First-principles data

α-quartz SiO2, F-F pair (FO–FO), charge +1, spin 1/2, about C1 symmetry, nucleus: O with 2 Si at 1.60 to 1.63 Å, 1.6 Å from the atom with the most spin | HSE06 (remark: this charge is never the stable one) | isotropic ¹⁷O hyperfine constant A_iso: -48.1 MHz | axial component of the ¹⁷O hyperfine tensor, (A∥ − A_iso)/2: -4.98 MHz | CQ(¹⁷O): -5.87 MHz | asymmetry parameter of the electric-field-gradient (EFG) tensor: 0.16 | N↑ − N↓ in the atom's Voronoi cell: 0.032 electrons | site-projected net spin of s character (PAW sphere): 0.005 electrons
monoclinic HfO2 (P21/c), Si-vacancy pair (SiHf–VO), charge -1, spin 1/2, on the O site with 3 Hf at a mean 2.08 Å, about C1 symmetry, nucleus: O with 3 Hf at 2.06 to 2.11 Å, 2.83 Å from the atom with the most spin | PBEsol on HSE06 geometries | isotropic ¹⁷O hyperfine constant A_iso: -33.5 MHz | axial component of the ¹⁷O hyperfine tensor, (A∥ − A_iso)/2: -3.79 MHz | CQ(¹⁷O): 0.89 MHz | N↑ − N↓ in the atom's Voronoi cell: 0.043 electrons
corundum (Al2O3), vacancy on the Al sublattice (VAl), charge 0, spin 3/2, about C3 symmetry, nucleus: O with 3 Al at 1.76 to 1.86 Å, 2.81 Å from the atom with the most spin, mean of 3 alike | r2SCAN on HSE06 geometries (remark: the ground state is unsure; in a test radical the isotropic part was over 25% off the all-electron value) | isotropic ¹⁷O hyperfine constant A_iso: -2.84 MHz | axial component of the ¹⁷O hyperfine tensor, (A∥ − A_iso)/2: -3.81 MHz